According to DFT-r2SCAN, tetragonal La2PdGe2 in #109 has a volume of 24.8 Å³/atom.

According to r2SCAN+U, orthorhombic Y3NiO6 in #36 has a volume of 13.2 Å³/atom.

According to DFT-r2SCAN, orthorhombic Ca3N2 in #62 (treated as non-magnetic) has a volume of 16.8 Å³/atom.

According to r2SCAN+U, triclinic La4MgMo2O12 in #2 has a volume of 13.6 Å³/atom.

At the DFT-r2SCAN level, orthorhombic Cs2KOsO6 in #25 (treated as non-magnetic) shows a volume of 18.7 Å³/atom.

According to r2SCAN+U, orthorhombic Ni2ZrO5 in #58 has a volume of 9.6 Å³/atom.

According to r2SCAN+rVV10, triclinic CaSn(CO3)2 in #2 has a volume of 12.8 Å³/atom.

At the DFT-r2SCAN level, monoclinic La3Rh2Pt in #11 (treated as non-magnetic) shows a volume of 25.0 Å³/atom.

At the DFT-r2SCAN level, Co6NiGe in Fm-3m shows a volume of 11.1 Å³/atom.

According to DFT-r2SCAN, orthorhombic Cu2Mg2O3 in #16 (treated as non-magnetic) has a volume of 10.9 Å³/atom.

According to DFT-r2SCAN, orthorhombic Nb5Si2 in #64 has a volume of 16.7 Å³/atom.

According to DFT-r2SCAN, rhombohedral MgCrN2 in #166 has a volume of 9.2 Å³/atom.